Simulation summary

According to DFT (PBEsol), In₅CPN₃ [Cm, no. 8] has a mean nearest-neighbour (NN) spacing of 2.257 Å, a lattice constant a of 10.86 Å, a length of lattice vector b of 4.607 Å, a unit cell dimension c of 7.512 Å, a conventional unit-cell parameter β of 126.2 degrees and an average distance between N and its 6 nearest neighbours of 2.436 Å. According to r2SCAN meta-GGA, the (100) surface of ZrCuGeAs [P4/nmm] (3.7 Å film) has a mean nearest-neighbour (NN) spacing of 2.522 Å, a distance between the top and bottom atomic planes of the slab of 3.006 Å and a min. internuclear distance of 2.419 Å. According to HSE06 hybrid DFT, a (112̄0) slab of AgYSe₂ [P3̄m1, no. 164] (thickness t = 8.0 Å) has a mean nearest-neighbour (NN) spacing of 2.659 Å, a distance between the top and bottom atomic planes of the slab of 6.629 Å and a min. internuclear distance of 2.574 Å. At the r2SCAN meta-GGA level, a (112̄0) slab of Zn₂CuIrBa₄ [P6̄m2, no. 187] (thickness t = 6.6 Å) shows a mean nearest-neighbour (NN) spacing of 2.824 Å, a distance between the top and bottom atomic planes of the slab of 4.709 Å and a min. internuclear distance of 2.416 Å. At the r2SCAN meta-GGA level, the (110) surface of NbW4 [C2/m] (8.5 Å film) shows a mean nearest-neighbour (NN) spacing of 2.605 Å, a distance between the top and bottom atomic planes of the slab of 7.275 Å and a min. internuclear distance of 2.528 Å. At the DFT (PBEsol) level, the (110) surface of FeCr2Se4 [C2/m] (13.6 Å film) shows a mean nearest-neighbour (NN) spacing of 2.389 Å, a distance between the top and bottom atomic planes of the slab of 12.61 Å and a min. internuclear distance of 2.336 Å. According to r2SCAN meta-GGA, a (010) slab of In₆YLa₅ [Immm, no. 71] (thickness t = 7.7 Å) has a mean nearest-neighbour (NN) spacing of 3.230 Å, a distance between the top and bottom atomic planes of the slab of 7.391 Å and a min. internuclear distance of 3.064 Å. According to r2SCAN meta-GGA, the (10-10) surface of Zr6Al2P [P-62m] (6.5 Å film) has a mean nearest-neighbour (NN) spacing of 2.745 Å, a distance between the top and bottom atomic planes of the slab of 4.739 Å and a min. internuclear distance of 2.641 Å. At the r2SCAN meta-GGA level, a (110) slab of VCoO₄ [Cmcm, no. 63] (thickness t = 13.5 Å) shows a mean nearest-neighbour (NN) spacing of 1.728 Å, a distance between the top and bottom atomic planes of the slab of 12.04 Å and a min. internuclear distance of 1.653 Å. According to HSE06 hybrid DFT, a (112̄0) slab of CdMgTe₂ [R3m, no. 160] (thickness t = 4.6 Å) has a mean nearest-neighbour (NN) spacing of 2.735 Å, a distance between the top and bottom atomic planes of the slab of 2.837 Å and a min. internuclear distance of 2.714 Å. According to r2SCAN meta-GGA, a (100) slab of Ag₂Zr [I4/mmm, no. 139] (thickness t = 5.3 Å) has a mean nearest-neighbour (NN) spacing of 2.828 Å, a distance between the top and bottom atomic planes of the slab of 3.603 Å and a min. internuclear distance of 2.773 Å. At the r2SCAN meta-GGA level, a (100) slab of Mo₄W₂NbTa₂ [C2/m, no. 12] (thickness t = 12.8 Å) shows a mean nearest-neighbour (NN) spacing of 2.687 Å, a distance between the top and bottom atomic planes of the slab of 11.82 Å and a min. internuclear distance of 2.541 Å. According to HSE06 hybrid DFT, a (010) slab of LuRb₃F₆ [C2/m, no. 12] (thickness t = 6.6 Å) has a mean nearest-neighbour (NN) spacing of 2.299 Å, a distance between the top and bottom atomic planes of the slab of 5.087 Å and a min. internuclear distance of 2.096 Å. According to r2SCAN meta-GGA, a (010) slab of HfY₅P₆ [C2/m, no. 12] (thickness t = 17.6 Å) has a mean nearest-neighbour (NN) spacing of 2.719 Å, a distance between the top and bottom atomic planes of the slab of 15.77 Å and a min. internuclear distance of 2.638 Å. At the HSE06 hybrid DFT level, the (110) surface of Cs2Zn2STe2 [C2/m] (8.2 Å film) shows a mean nearest-neighbour (NN) spacing of 2.680 Å, a distance between the top and bottom atomic planes of the slab of 7.743 Å and a min. internuclear distance of 2.239 Å. At the r2SCAN meta-GGA level, a (110) slab of CuAg₇ [P4/mmm, no. 123] (thickness t = 4.0 Å) shows a mean nearest-neighbour (NN) spacing of 2.734 Å, a distance between the top and bottom atomic planes of the slab of 2.105 Å and a min. internuclear distance of 2.581 Å. According to r2SCAN meta-GGA, a (101̄0) slab of RuSc₆Ge₂ [P6̄2m, no. 189] (thickness t = 12.5 Å) has a mean nearest-neighbour (NN) spacing of 2.752 Å, a distance between the top and bottom atomic planes of the slab of 10.96 Å and a min. internuclear distance of 2.669 Å. At the r2SCAN meta-GGA level, a (110) slab of AgTi₂Zr₃ [P4/mmm, no. 123] (thickness t = 4.3 Å) shows a mean nearest-neighbour (NN) spacing of 2.783 Å, a distance between the top and bottom atomic planes of the slab of 2.164 Å and a min. internuclear distance of 2.743 Å. According to r2SCAN meta-GGA, a (101) slab of Th₂Ge [I4/mcm, no. 140] (thickness t = 11.6 Å) has a mean nearest-neighbour (NN) spacing of 3.092 Å, a distance between the top and bottom atomic planes of the slab of 9.846 Å and a min. internuclear distance of 3.012 Å. According to HSE06 hybrid DFT, a (100) slab of Ag₂ClBr [Fmm2, no. 42] (thickness t = 5.6 Å) has a mean nearest-neighbour (NN) spacing of 2.571 Å, a distance between the top and bottom atomic planes of the slab of 3.891 Å and a min. internuclear distance of 2.450 Å. According to HSE06 hybrid DFT, a (101̄0) slab of MoVF₆ [R3̄, no. 148] (thickness t = 4.5 Å) has a mean nearest-neighbour (NN) spacing of 1.910 Å, a distance between the top and bottom atomic planes of the slab of 4.132 Å and a min. internuclear distance of 1.741 Å. At the HSE06+D3 level, a 2D sheet of Zr₃S₅Te [P31m, no. 157] (number of layers: 2) shows a mean nearest-neighbour (NN) spacing of 2.593 Å, a thickness between the outermost atoms of 9.691 Å and an average interlayer spacing of 6.382 Å. At the r2SCAN+D3(BJ) level, a 2D sheet of TaGeTe₄ [Cmc2₁, no. 36] (1 ML) shows a mean nearest-neighbour (NN) spacing of 2.752 Å, a thickness between the outermost atoms of 7.240 Å, a lattice constant a of 3.829 Å and a length of lattice vector b of 10.85 Å. According to r2SCAN meta-GGA, a (100) slab of SnLa₃Sb₂ [Immm, no. 71] (thickness t = 9.0 Å) has a mean nearest-neighbour (NN) spacing of 3.183 Å, a distance between the top and bottom atomic planes of the slab of 7.368 Å and a min. internuclear distance of 3.136 Å.